Simulation summary

- cubic ZrMo$_{2}$ (Fd-3m), in the unit cell of ZrCo$_{2}$: r2SCAN (remark: without LO-TO splitting) top optical phonon 554 cm⁻¹
- tetragonal Ag$_{12}$Zn$_{3}$Sn (P4/mmm): PET-OMAD-S (machine-learned potential) (remark: without LO-TO splitting) top optical phonon 177 cm⁻¹
- Al2ZrO5 (Cmcm): HISS (remark: without LO-TO splitting) top optical phonon 883 cm⁻¹
- tetragonal NbTa$_{7}$ (P4/mmm): MACE-MPA-0 (machine-learned potential) (remark: without LO-TO splitting) top optical phonon 172 cm⁻¹
- VCr2AlB4 (Pmmm): HSE06 (remark: without LO-TO splitting) top optical phonon 916 cm⁻¹
- tetragonal Fe$_{6}$GaIn (P4/mmm): SevenNet-0 (machine-learned potential) (remark: without LO-TO splitting) top optical phonon 246 cm⁻¹
- trigonal Mg$_{6}$Ni$_{2}$Ag (P-3m1): MACE-MPA-0 (machine-learned potential) (remark: without LO-TO splitting) top optical phonon 296 cm⁻¹
- monoclinic Al$_{4}$GaP$_{3}$As$_{2}$ (Cm): GFN1-xTB (tight binding) (remark: without LO-TO splitting) top optical phonon 408 cm⁻¹